| formula | system | functional | remark | isotropic component of the phosphorus-31 hyperfine tensor [MHz] | ³¹P anisotropic hyperfine coupling constant b (A∥ = a + 2b) [MHz] |
|---|---|---|---|---|---|
| GaP | Zn incorporated on the Ga sublattice complexed with the H interstitial, charge -1, spin 1/2, about Cs symmetry, nucleus: P with 1 H at 1.51 Å, 3 Ga at 2.34 to 2.58 Å and 1 Zn at 2.42 Å, 2.58 Å from the atom with the most spin | PBEsol on HSE06 geometries | this charge is never the stable one; the isotropic part lacks core polarization; in a test radical the isotropic part was over 25% off the all-electron value | 362 | -12.1 |